First-principles data

[DFT (PBEsol)] PdAu (Pm-3m), on the lattice of PdCu: electronic DOS in a window of about ±0.2 eV centered on the Fermi energy = 0.527 states/eV per atom, Fermi-surface average of vF = 5.814 10⁵ m/s, G_VRH = 88.27 GPa, E_VRH = 249.7 GPa, c11 = 502.5 GPa, c12 = 478.0 GPa
[DFT (PBEsol)] CaCu5-type lanthanum pentanickel: electronic DOS in a window of about ±0.2 eV centered on the Fermi energy = 1.006 states/eV per atom, spin polarisation near the Fermi level = -25.12 %, largest on-site spin moment = 0.336 Bohr magnetons